{"compound": "Cs2NaScH6", "space_group": "Fm-3m", "method": "r²SCAN", "r2SCAN band gap without spin-orbit coupling [eV]": 3.33}
{"compound": "SrLaAgSe2S", "space_group": "Cmcm", "method": "r²SCAN", "r2SCAN band gap without spin-orbit coupling [eV]": 1.95}
{"compound": "tetragonal zinc oxide", "space_group": "I4cm", "method": "r²SCAN", "r2SCAN band gap without spin-orbit coupling [eV]": 1.37, "observed": "ZnO (wurtzite, P63mc): band gap 3.37 eV"}
{"compound": "orthorhombic Rb2ZnSi2O6", "space_group": "C222_1", "method": "r²SCAN", "r2SCAN band gap without spin-orbit coupling [eV]": 4.69}
{"compound": "rhombohedral Ca3SnBr8", "space_group": "R-3m", "method": "r²SCAN", "r2SCAN band gap without spin-orbit coupling [eV]": 2.61}
{"compound": "triclinic Na6U2Mo4O21", "space_group": "P-1", "method": "r²SCAN", "r2SCAN band gap without spin-orbit coupling [eV]": 2.47}
{"compound": "rhombohedral Rb3(B12H12)Br", "space_group": "R-3m", "method": "r²SCAN", "r2SCAN band gap without spin-orbit coupling [eV]": 5.44}
{"compound": "trigonal WMo3Te4Se4", "space_group": "P3m1", "method": "r²SCAN", "r2SCAN band gap without spin-orbit coupling [eV]": 0.49}
{"compound": "monoclinic Ba2(CN2)Cl2", "space_group": "C2/m", "method": "r²SCAN", "r2SCAN band gap without spin-orbit coupling [eV]": 4.48}
{"compound": "C27H18Br2", "space_group": "C2", "method": "r²SCAN", "r2SCAN band gap without spin-orbit coupling [eV]": 3.33}
{"compound": "triclinic C16H15N3", "space_group": "P-1", "method": "r²SCAN", "r2SCAN band gap without spin-orbit coupling [eV]": 2.38}
{"compound": "monoclinic C10H16N10S2Zn", "space_group": "C2/c", "method": "r²SCAN", "r2SCAN band gap without spin-orbit coupling [eV]": 4.75}
{"compound": "triclinic C14H14N2", "space_group": "P-1", "method": "r²SCAN", "r2SCAN band gap without spin-orbit coupling [eV]": 2.98}
{"compound": "Ba3AlN3", "space_group": "P21/c", "method": "r²SCAN", "r2SCAN band gap without spin-orbit coupling [eV]": 1.55}
{"compound": "monoclinic La3YSe6", "space_group": "P2_1/c", "method": "r²SCAN", "r2SCAN band gap without spin-orbit coupling [eV]": 2.27}
{"compound": "monoclinic NaLiAlF5", "space_group": "C2/c", "method": "r²SCAN", "r2SCAN band gap without spin-orbit coupling [eV]": 8.03}